| Formula | Symmetry | System | Functional | Result |
|---|---|---|---|---|
| CdTeMoO₆ | P4̄2₁m | two-dimensional structure, 1-layer slab | SCAN | valence band maximum below the vacuum level 8.33 eV |
| ordered Hf₀.₂₅Zr₀.₇₅O₂ | Amm2 | neutral vacancy on the O sublattice (site 3 of 6), 24-atom supercell, referenced to the pure elements | GGA-PBE | formation energy 5.85 eV |
| L12 AuTi₃ (111) surface | - | thickness t = 11.6 Å | PET-OMAD-S (machine-learned potential) | specific surface energy 1.88 J m-2 |
| ordered K₀.₅Na₀.₅F (112̄0) surface | R3̄m | thickness t = 3.5 Å | HSE06@PBE | valence band maximum below the vacuum level 7.91 eV |